ScYS3 (R3c, no. 161) was studied in r²SCAN, where its density equals 3.309 g/cm³, its average nearest-neighbor distance equals 2.587 Å, its a-axis lattice constant equals 6.686 Å, its unit cell dimension c equals 17.89 Å and its average distance from the Y site to its 6 nearest neighbors equals 2.741 Å. In the lab, ScYS3 (orthorhombic, Pna21) shows a density of 3.63 g/cm³ (single crystal, X-ray density).
NiPtAl4 (P4/mmm, no. 123) was studied in BEEF-vdW (remark: doubtful), where its ω_max(Γ) of the simulation cell equals 343.6 cm⁻¹.
Within HSE06, BaPbNb2O6 (Fm-3m, no. 225) (under 7.5 GPa pressure) is found to have a DOS within ~0.2 eV of E_F of 0.261 states/eV per atom.
Cu4Si (I4/m, no. 87) was studied in HISS (remark: without LO-TO splitting), where its top zone-centre optical mode equals 268 cm⁻¹.
WPtRh (P4/nmm) was studied in HISS (remark: without LO-TO splitting), where its top zone-centre optical mode equals 263 cm⁻¹.
LaNi2PC (Cmcm, no. 63) was studied in HISS+SOC, where its DOS within ~0.2 eV of E_F equals 0.410 states/eV per atom.
AgMg2AlS4 (I-42m, no. 121) was studied in PBEsol, where its lowest optical phonon frequency at Γ (imaginary shown as negative) equals 60.27 cm⁻¹, its average high-frequency dielectric constant equals 5.026, its phonon thermal conductivity along the c-axis at 300 K equals 3.716 W/m-K, its long-wavelength index of refraction (isotropic average) equals 2.242 and its n_e − n_o equals -0.070.
Within DD-RSH-CAM, K4ZnSb2 (R-3m, no. 166) ((10-10) in-plane biaxial strain of +2%) is found to have a calculated band gap of 1.90 eV.
Within r²SCAN, ScAl4As5 (I-4, no. 82) is found to have a lowest optical phonon frequency at Γ (imaginary shown as negative) of 99.03 cm⁻¹.
HfRh2Zn (P4/mmm, no. 123) was studied in PET-MAD-S 1.6 (machine-learned potential) (remark: without LO-TO splitting), where its top zone-centre optical mode equals 215 cm⁻¹.
ZnSiN2 (I-42d) (+1% biaxial strain in the (110) plane) was studied in r²SCAN, where its lowest optical phonon frequency at Γ (imaginary shown as negative) equals 180.9 cm⁻¹.
ordered Mg0.5Cd0.5Te (Pmn21, no. 31) was studied in BLYP, where its cell volume per atom equals 37.3 Å³/atom.
Within WC, Y3NiAl4 (Im-3m) is found to have a DOS within ~0.4 eV of E_F of 0.800 states/eV per atom.
Within r²SCAN+D4, CsCaP (P4/nmm, no. 129) ((001) in-plane biaxial strain of -0.5%) (remark: without LO-TO splitting) is found to have a top zone-centre optical mode of 249 cm⁻¹.
Within HSE06, MgTaCu2 (Pmmm) is found to have a bulk elastic modulus of 111 GPa.
Hg4As5P3 (P1) was studied in HSE06, where its G_VRH equals 28.71 GPa, its VRH-averaged elastic modulus E equals 73.25 GPa, its ω_max(Γ) of the simulation cell equals 379.8 cm⁻¹, its HgP2–HgAs2 mixing energy (Pna21 endmembers as reference) equals 23.69 meV atom⁻¹, its Poisson's ratio (Voigt–Reuss–Hill average) equals 0.276 and its polycrystalline P-wave velocity equals 3.693 km/s.